Mo6Fe3NiN2 in P21, #4, (10-2) slab
functional: r²SCAN
surface energy per unit area: 2.86 J m-2

Sr2CuO4 in I4/mmm, #139, (001) slab
functional: r²SCAN
surface energy per unit area: 0.61 J m-2

Si2BP in I-42d, #122, (111) slab
functional: r²SCAN
remark: may be polar
surface energy per unit area: 1.86 J m-2

In31ZrTe16S32 in Cm, #8, (11-1) slab
functional: r2SCAN+rVV10
surface energy per unit area: 0.47 J m-2

MgCoAl4 in Pmma, (001) surface, no spin
functional: r²SCAN
surface energy per unit area: 1.30 J m-2

(N3S4)(NO3) in P21/c, #14, (001) slab
functional: r2SCAN+rVV10
surface energy per unit area: 0.21 J m-2

Cu2HgGeTe3S in Cm, #8, (20-1) slab
functional: r²SCAN
surface energy per unit area: 0.35 J m-2

Ca2Pd2Sb in C2/c, #15, (31-1) slab
functional: r²SCAN
surface energy per unit area: 0.85 J m-2